{"formula": "HfTiN₂S", "sg": "I4mm", "case": "-0.5% biaxial strain in the (001) plane", "xc": "DFT (LDA)", "mean atomic volume [Å³/atom]": 18}
{"formula": "Sn₂S₂SeTe", "sg": "P3m1", "case": "-1% uniaxial strain along [1-100]", "xc": "vdW-DF-cx", "mean atomic volume [Å³/atom]": 26}
{"formula": "KNaAg₂C₄N₄", "sg": "P2/m", "xc": "DFT (PBEsol)", "mean atomic volume [Å³/atom]": 20}
{"formula": "BaTiMnAs₂O", "sg": "Pmmm", "xc": "DFT (PBEsol)", "mean atomic volume [Å³/atom]": 19}
{"formula": "Li₂InAlSeS₃", "sg": "P1", "xc": "DFT (r2SCAN)", "mean atomic volume [Å³/atom]": 22}
{"formula": "tin silicide SnSi₃", "sg": "R3m", "xc": "GFN1-xTB (tight binding)", "mean atomic volume [Å³/atom]": 24}
{"formula": "strontium lead telluride SrPb₅Te₆", "sg": "C2/m", "xc": "DFT (r2SCAN)", "mean atomic volume [Å³/atom]": 35}
{"formula": "cesium potassium gold phosphide CsKAuP", "sg": "P2₁/m", "case": "at 4 GPa", "xc": "DFT (r2SCAN)", "mean atomic volume [Å³/atom]": 28}